Computed values

When V_O + H near the interface of amorphous SiO2 on single-layer MoS2 (a-SiO2 side of interface 1, d = 1.8 Å) is calculated with TASK (remark: one site in one model; a metastable level in HSE06; the passivant doesn't stay bonded at the defect; includes a wider rearrangement of the stack; an unsure charge correction; the same calculation in HSE06 missed its lab check), the transition level above valence band of monolayer MoS2 (+3/+2) is 0.68 eV.
We ran harmonic transition-state theory on rev-vdW-DF2 on the reaction Ni(acac)2* → Ni(acac)* + acac* on Ni/Si-terminated NiSi(111) precovered with 5.2 Cl per nm² (1.54 nm² cell, acac: acetylacetonate) (remark: this method missed its lab check on clean surfaces' barriers; the layer rearranges into a higher form than its reference, and a lower one may exist; the search may have missed a lower arrangement of the layer; a lower path may have been missed; the saddle is mainly another motion than the bond's breaking; may be too fast, as any rise to the separated fragments isn't counted; DFT didn't follow the whole path) and found that its log10 of the forward rate constant in s⁻¹ (200 °C) is 9.3, its log10 of the forward rate constant in s⁻¹ (300 °C) is 10.0 and its log10 of the forward rate constant in s⁻¹ (400 °C) is 10.5.
We ran RPBE on rescaled rev-vdW-DF2 geometries on a single hydrogen atom substituted into the tungsten lattice 1.5 Å beneath the (100) face (H off-centre in the vacancy, vacancy formation energy included) (remark: the same calculation in rev-vdW-DF2 missed its lab check on pure metals; metastable, as a structure with a displaced host atom lies over 1 eV lower) and found that its substitution energy (H taken from gaseous ½ H2, W returned to solid W) is 2.13 eV and its segregation energy (from the like site 4.6 Å deep, negative if this site is favored) is -1.25 eV.
When a Cl atom (bonded to W, and to 2 Mo of the surface) of intact adsorbed WOCl4 on uncovered (110) face of molybdenum (adsorbate coverage of 0.89 per nm²) is calculated with PBEsol ΔSCF on r2SCAN+rVV10 geometries (remark: not checked against measurements; partly dissociated, with a bond stretched by over 18%; at best metastable, as a reacted form is lower), the core-level Cl 2p3/2 binding-energy shift (relative to Cl bonded to W in gaseous WOCl4, after adding the adsorbate-free surface's work function) is -2.10 eV.
We ran HSE06+D3(BJ) on an O DB (two Hf backbonds) + H near the a-HfO2/ML-WS2 interface (a-HfO2 side of interface 1, d = 1.2 Å) (remark: one site in one model; a lower structure may be missing; not checked against measurements) and found that its binding energy (positive if bound) relative to interstitial H 5.6 Å into the amorphous HfO2 (Fermi level at the VBM of monolayer WS2) is 0.42 eV, its binding energy (positive if bound) relative to interstitial H 5.6 Å into the amorphous HfO2 (Fermi level at mid-gap of monolayer WS2) is 0.42 eV and its binding energy (positive if bound) relative to interstitial H 5.6 Å into the amorphous HfO2 (Fermi level at the CBM of monolayer WS2) is 0.42 eV.
We ran PBEsol on HSE06 geometries on Si on Ga's site next to interstitial H in zinc-blende GaAs (space group F-43m) (charge +1, spin 1/2, about C3v symmetry, nucleus: Ga with 4 As at 2.44 to 2.46 Å, 6.8 Å from the atom with the most spin, mean of 3 alike) (remark: this charge is never the stable one) and found that its net spin on the atom (in its Voronoi cell) is 0.009 electrons.
We ran PBEsol ΔSCF on r2SCAN geometries on a Mo atom (bonded to 1 H at 1.89 Å and 8 Mo at 2.62 to 3.19 Å; bonded to the added H; in the electrode's outer plane) at H on O's site (1.0 Å outside the electrode's outer plane) in a stack of Mo(110)/amorphous Al2O3/Mo(110) with an excess of 6.2 O atoms nm⁻² (remark: atoms' shifts narrowly missed their lab check; one small model of the interface; the stack has a lower, rebuilt form) and found that its core-level Mo 3d binding-energy shift (relative to the same atom without the defect) is -0.14 eV, its initial-state part of the Mo 3d shift (relative to the same atom without the defect) is -0.12 eV and its final-state (screening) part of the Mo 3d shift (relative to the same atom without the defect) is -0.02 eV.
We ran PBEsol on r2SCAN geometries on the recoil ejection of H from the surface of Si(110), with one H on each top Si atom, then modified (added H: 1.6 per nm²) (kick along the outward normal to the H atom, which has 1 H-Si bond to the surface and is outermost, 1.25 nm² cell at 0 K) (remark: the same calculation in r2SCAN missed its lab check on differences between elements' cohesive energies) and found that its frozen-atom removal energy (to take neutral H far away with every atom frozen) is 3.65 eV.
We ran HSE06 on a N–Zn defect pair (N_O–Zn_Ga) in IGZO (space group P2/m) (cation-ordered structure, O site coordinated by 2 Ga + 2 Zn, average distance 1.99 Å, total magnetic moment 2 μB for q = 0 and 1 μB for q = -1, metastable configuration for q = -1) (remark: one charge is never the lowest (negative U); the pair isn't bound at some charges) and found that its transition level above valence band (0/-1) is 1.27 eV and its transition level below conduction band (0/-1) is 1.75 eV.
We ran r2SCAN+rVV10//rev-vdW-DF2 on SiHI2 adsorbed on Si-terminated tetragonal WSi2(112) precovered with 12.9 O per nm² (1.24 nm² cell) (remark: the same calculation in rev-vdW-DF2 missed its lab check on clean surfaces; the surface itself rearranges; may include a further rebuilding of the surface) and found that its formation energy (against HI(g), SiH4(g) and H2(g)) is -2.03 eV.
We ran detailed balance with unit sticking on rev-vdW-DF2 on CH3F on the Al/Cu-terminated (101) facet of the θ phase of CuAl2 (remark: this method missed its lab check on binding energies) and found that its log10 of the desorption rate constant in s⁻¹ (200 °C) is 12.2, its log10 of the desorption rate constant in s⁻¹ (300 °C) is 12.4 and its log10 of the desorption rate constant in s⁻¹ (400 °C) is 12.5.
We ran ωB97M-V/C-PCM//B3LYP-D4 on the aqueous cleavage of the Si-O bond of Si(OH)2-O in the ring Si(OH)2O(SiH2O)4 (a cluster model of SiO2) by HO2⁻ (keeping its O-O bond) (1 M etchant, 3 more waters treated explicitly, associative channel) (remark: this method missed its lab check) and found that its Gibbs energy barrier at 25 °C (largest rise from the reactants or any minimum reached first) is 54.6 kJ/mol and its log10 of the Eyring rate per bond in s⁻¹ (25 °C, 1 mol/L of etchant) is 3.2.
When a Zn atom (bonded to 5 O; 3.55 Å from the defect) at interstitial H (charge +1; as a hydroxyl; nearest metals Ga at 2.4 Å, Ga at 2.6 Å, Ga at 2.6 Å, In at 2.6 Å and In at 2.9 Å) in amorphous In-Ga-Zn-O (In:Ga:Zn = 3:2:1) is calculated with HSE06 on r2SCAN geometries (remark: such values missed their lab check; a learned potential made the glass), the quadrupole coupling C_Q of ⁶⁷Zn is -10.2 MHz.
We ran LAK on r2SCAN geometries on an O atom (bonded to 2 In, 1 Ga and 1 Zn; 3.04 Å from the defect) at an O vacancy (charge 0; the missing O was bonded to 1 In, 1 Ga and 1 Zn; nearest metals Ga at 1.7 Å, Zn at 1.9 Å, In at 2.4 Å, Zn at 3.0 Å and Zn at 3.5 Å) in amorphous In-Ga-Zn oxide (In:Ga:Zn = 4:2:3) (remark: such values missed their lab check; a learned potential made the glass) and found that its quadrupole coupling C_Q of ¹⁷O is 2.62 MHz.
When a Zn atom (neighbours O at 1.93, 1.99, 1.99 and 2.06 Å; nearest metal Zn at 2.92 Å; 2.44 Å from the defect) at interstitial H (charge +1; as a hydroxyl; nearest metals Zn at 2.4 Å, Zn at 2.6 Å, In at 2.7 Å, In at 2.9 Å and In at 2.9 Å) in indium zinc oxide (amorphous, 2 In per 1 Zn) is calculated with r2SCAN (remark: not checked against measurements; a learned potential made the glass; without the cell's charged background, about 0.2 eV higher per unit of positive charge; with the core hole its sign may differ), the initial-state Zn 1s binding-energy shift (relative to its element's mean in the defect-free film) is 0.65 eV and the initial-state Zn 1s binding-energy shift (relative to the same atom without the defect) is 0.35 eV.
When an O atom (bonded to 2 Ga and 2 Zn; 2.68 Å from the defect) at interstitial H (charge +1; as a hydroxyl; nearest metals Zn at 2.4 Å, Ga at 2.4 Å, Zn at 2.5 Å, Zn at 2.7 Å and Ga at 2.9 Å) in gallium zinc oxide (amorphous, 1 Ga per 2 Zn) is calculated with LAK on r2SCAN geometries (remark: such values missed their lab check; a learned potential made the glass), the quadrupole coupling C_Q of ¹⁷O is 2.51 MHz.
When a C atom (bonded to 3 H and C; one of 3 alike) of intact adsorbed tBuNH2 on hydroxylated monoclinic HfO2(-111), with 2.3 terminal OH and 2.3 bridging OH per nm² (coverage 0.76 per nm²) is calculated with HSE06 ΔSCF on r2SCAN+rVV10 geometries (remark: not checked against measurements), the core-level C 1s binding-energy shift (relative to C bonded to 3 H and C in gaseous tBuNH2) is -0.16 eV.
When a P–P defect pair (P_Si–P_Si) in β-silicon nitride (N↑ − N↓ equivalent to 0 μB at q = +2 and 1 μB at q = +1) is calculated with HSE06 (remark: one charge is never the lowest (negative U); the pair isn't bound at some charges), the mass-weighted displacement ΔQ between the charge states (+2/+1) is 2.37 amu^½ Å and the largest displacement of an atom between the charge states (+2/+1) is 0.30 Å.
When a single Ge vacancy in the near-interface region of HfO2 on (001)-oriented Ge (4-fold Ge-coordinated site in Ge, 1.8 Å away from interface 1, where the upper Ge(001) face meets HfO2) is calculated with HISS (remark: one site in one model; shallow levels aren't counted; the defect moves or rebonds away from this site; includes a wider rearrangement of the stack), the stable charge with the Fermi level at the VBM of Ge is 4 e and the stable charge with the Fermi level at the CBM of Ge is 2 e.
When the gas-phase dissociative ionization e⁻ + La(NH2)(OiPr)2 → La(OiPr)2 + NH2⁺ + 2 e⁻ is calculated with PBE0-D3(BJ)//ωB97X-D3(BJ) (remark: not checked against measurements), the thermochemical threshold energy at 0 K is 14.78 eV.
When interstitial O near the interface of orthorhombic Hf0.5Zr0.5O2(100) on amorphous SiO2 (0.2 Å into the orthorhombic Hf0.5Zr0.5O2 from interface 1, bonded to 1 Hf + 2 Zr at charge +1, bonded to 1 Hf + 2 Zr at charge -2, Fermi level at the VBM of orthorhombic Hf0.5Zr0.5O2, against O2 molecules) is calculated with HSE06 (remark: one site in one model; the defect moves or rebonds away from this site; not checked against measurements), the formation energy (charge +1) is -0.76 eV, the formation energy (charge 0) is 1.04 eV, the formation energy (charge -1) is 3.80 eV and the formation energy (charge -2) is 5.00 eV.
We ran harmonic transition-state theory on r2SCAN+rVV10//rev-vdW-DF2 on the formation of CH3* and OH* from CH3OH* on ruthenium (0001) precovered with CO at an areal density of 5.9 × 10¹⁴ cm⁻² (supercell area of 1.02 nm²) (remark: the same calculation in rev-vdW-DF2 missed its lab check on clean surfaces' barriers) and found that its log10 of the forward rate constant in s⁻¹ (200 °C) is -5.9, its log10 of the forward rate constant in s⁻¹ (300 °C) is -2.4, its log10 of the forward rate constant in s⁻¹ (400 °C) is 0.0, its log10 of the backward rate constant in s⁻¹ (300 °C, per site at unit coverages) is -11.5 and its log10 of the reaction probability per collision from the gas (300 °C, if the layer doesn't block it) is -9.2.
We ran DD-RSH-CAM on a Cu interstitial (Cu_i) in inverse spinel zinc orthostannate (space group P4_122) (remark: a lower state may be missing; this method missed its lab check on levels) and found that its zero phonon line (hole capture at charge +1) is 3.98 eV, its relaxation energy (hole capture at charge +1) is 1.75 eV, its mean phonon energy (hole capture at charge +1) is 44 meV, its classical barrier to nonradiative capture (hole capture at charge +1) is 0.71 eV, its emission peak if radiative (hole capture at charge +1) is 2.23 eV and its emission width at 300 K (hole capture at charge +1) is 0.78 eV.
We ran HSE06 on r2SCAN geometries on an O atom (bonded to 3 In and 1 Ga; 2.74 Å from the defect) at interstitial H (charge -1; as a hydroxyl; nearest metals In at 2.4 Å, In at 2.7 Å, In at 2.7 Å, In at 3.0 Å and Ga at 3.2 Å) in amorphous In-Ga-Zn-O (In:Ga:Zn = 3:1:1) (remark: such values missed their lab check; a learned potential made the glass; the structure isn't a minimum in HSE06; it may ionize in a larger cell; metals trap two of the electrons, and in HSE06 such forms are almost never as stable as charge +1) and found that its quadrupole coupling C_Q of ¹⁷O is -2.17 MHz.
We ran PBE0-D3(BJ)//ωB97X-D3(BJ) on the gas-phase ion-pair formation e⁻ + ScH(NEtMe)2 → ScH(NEtMe)⁻ (rearranged) + NEtMe⁺ (rearranged) + e⁻ (remark: not checked against measurements) and found that its thermochemical threshold energy at 0 K is 8.37 eV.
When an O atom (bonded to 2 In and 2 Zn; 2.62 Å from the defect) at an O vacancy with one H 3.4 Å away (charge -1; as H on metal; the missing O was bonded to 3 In and 1 Zn; the metals nearest to the vacant site are Zn at 1.6 Å, In at 1.9 Å, In at 1.9 Å, In at 2.8 Å and In at 3.4 Å) in indium zinc oxide (amorphous, 1 In per 1 Zn) is calculated with r2SCAN (remark: such values missed their lab check; a learned potential made the glass; it may ionize in a larger cell; metals trap two of the electrons, and in HSE06 such forms are almost never as stable as charge +1), the quadrupole coupling C_Q of ¹⁷O is 2.04 MHz and the field-gradient asymmetry η is 0.84.
When aqueous-phase Si–O bond cleavage by H2O in a Si(CH3)2F-OSiH3 cluster model of low-k organosilicate glass (neat H₂O, associative path, 3 added explicit H₂O) is calculated with ωB97M-V/C-PCM//B3LYP-D4 (remark: this method missed its lab check; in ωB97M-V/SMD it lies below a neighboring minimum, so is no barrier from that side), the Gibbs energy of the second transition state relative to the separated reactants (H transfer, 25 °C) is 98.4 kJ/mol and the Gibbs energy of the third transition state relative to the separated reactants (Si-O breaks and H transfer, 25 °C) is 97.2 kJ/mol.
We ran r2SCAN on trivalent Si center back-bonded to two N atoms and one O atom near the Si(001)/Si4O5N2 interface (1.9 Å into the amorphous Si4O5N2 from interface 1, total charge 0, reaction: Si-Cl + H2O → Si-OH + HCl) (remark: one path at one site in one model; not checked against measurements) and found that its energy of the initial state relative to the neutral passivated site alone and H2O in the gas is -0.34 eV and its energy of the final state relative to the neutral passivated site alone and H2O in the gas is -0.73 eV.
We ran HSE06 on a F–Mn defect pair (F_N–Mn_Ga) in gallium(III) nitride (N↑ − N↓ equivalent to 4 μB at q = +2 and 5 μB at q = +1) (remark: such barriers missed their lab check, and real ones can be far lower) and found that its Marcus capture barrier (electron capture at charge +2) is 1.03 eV, its classical capture barrier from the configuration-coordinate curves (hole capture at charge +1) is 0.00 eV and its Marcus capture barrier (hole capture at charge +1) is 0.00 eV.
We ran r2SCAN on HSE06 geometries on an Y-for-Ge substitution (Y_Ge) in hexagonal germania (charge +1, spin 1, about C1 symmetry, nucleus: Ge with 4 O at 1.73 to 1.78 Å, 1.78 Å from the atom with the most spin) (remark: a lower, rearranged state exists; the ground state is unsure; the isotropic part lacks core polarization) and found that its isotropic ⁷³Ge hyperfine coupling a is 12.9 MHz and its axial ⁷³Ge hyperfine coupling b (A∥ = a + 2b) is -0.24 MHz.
When the reaction F* + H* → HF(g) (recombinative desorption) at the two atoms of one dimer (Ge-F and Ge-H) on otherwise hydrogen-covered germanium (001)-(2×1) surface (2.56 nm² supercell) is calculated with transition-state theory on HSE06-D3(BJ)//r2SCAN+rVV10 (remark: r2SCAN+rVV10 missed its lab check on barriers), the log10 of the rate constant of crossing the barrier in s⁻¹ (300 °C) is -2.4, the log10 of the rate constant of crossing the barrier in s⁻¹ (400 °C) is 0.0 and the log10 of the rate constant of crossing the barrier in s⁻¹ (500 °C) is 1.7.
We ran DD-RSH-CAM on a Na-for-Sn substitution (Na_Sn) in rutile stannic oxide (space group P4_2/mnm) and found that its emission width at 300 K (hole capture at charge -1) is 0.71 eV.